Task: estimate the r2SCAN+U, with independent particles result for monoclinic barium vanadium oxide Ba2VO4 (P21/c, no. 14) (gap: own, wavelength: 2000, pitch: 900, height: 1000).
Answer: optical constant n of the film at a wavelength of 2000 nm 2.07 and extinction coefficient κ of the film at a wavelength of 2000 nm 0.00

Task: estimate the r2SCAN+rVV10, with independent particles result for monoclinic strontium rhenium nitride SrReN3 (C2/c, no. 15) (gap: own, wavelength: 2000, pitch: 900, height: 1000).
Answer: optical constant n of the film at a wavelength of 2000 nm 2.63 and extinction coefficient κ of the film at a wavelength of 2000 nm 0.00